First-principles data

With harmonic transition-state theory on optB88-vdW//rev-vdW-DF2, we obtain for CC(O)CHC(C)O* → CHC(C)O* + CCO* on Rh(211) (remark: the same calculation in rev-vdW-DF2 missed its lab check on barriers) a log10(k_f/s⁻¹) at 200 °C of 1.1, a log10(k_f/s⁻¹) at 300 °C of 3.5, a log10(k_f/s⁻¹) at 400 °C of 5.1 and a lg(k_rev/s⁻¹) at 300 °C, site-normalised, unit coverages of 1.9.
With harmonic transition-state theory on RPBE//rev-vdW-DF2, we obtain for the reaction C2H4* + O* → CH2CH* + OH* on Mo(110) a base-10 logarithm of the per-site forward rate constant in s⁻¹ at 200 °C and unit coverages of -1.5, a base-10 logarithm of the per-site forward rate constant in s⁻¹ at 300 °C and unit coverages of 1.1, a base-10 logarithm of the per-site forward rate constant in s⁻¹ at 400 °C and unit coverages of 2.9 and a lg(k_rev/s⁻¹) at 300 °C, site-normalised, unit coverages of 6.7.
With harmonic transition-state theory on RPBE//rev-vdW-DF2, we obtain for the dissociation of adsorbed RuO2 into adsorbed RuO and O on Ru(0001) a log10(k_f/s⁻¹) at 200 °C of 10.7, a log10(k_f/s⁻¹) at 300 °C of 11.1, a log10(k_f/s⁻¹) at 400 °C of 11.4, a lg(k_rev/s⁻¹) at 300 °C, site-normalised, unit coverages of 4.2 and a log10 γ at 300 °C, γ = reaction probability per gas-surface collision of 0.0.
With harmonic transition-state theory on rev-vdW-DF2, we obtain for the Ni(CO)3* → Ni(CO)2* + CO* reaction on nickel-terminated δ-Ni2Si(100) (axes b < a < c) (remark: this method missed its lab check on barriers) a log10(k_f/s⁻¹) at 200 °C of 9.1, a log10(k_f/s⁻¹) at 300 °C of 9.8, a log10(k_f/s⁻¹) at 400 °C of 10.3 and a lg(k_rev/s⁻¹) at 300 °C, site-normalised, unit coverages of 7.7.